Simulation summary

crystal & case & functional & remark & reactive adsorption energy from the gas (negative if exothermic) [eV] \\
\hline
butanal adsorbed on amorphous SiO2 with 4.1 OH per nm² & coverage 0.69 per nm², reacted: its O on 1 Si, 1 of its C on 1 O, inserted into a surface bond, and in the surface 1 Si-O bond opened & HSE06-D3//r2SCAN+rVV10 & the same calculation in r2SCAN+rVV10 missed its lab check; one small patch, and a learned potential made the glass; the surface is metastable, as it has a lower form; other products may be lower & -1.59 \\
MoO2Cl2 adsorbed on Si(100)-(2×1), with one H on each dimer atom & coverage 0.85 per nm², reacted: split into MoOHCl2 (with H from the surface, on Si) and O (on Si), 1 Mo-O bond opened & r2SCAN+rVV10 & not checked against measurements; other products may be lower & -1.39 \\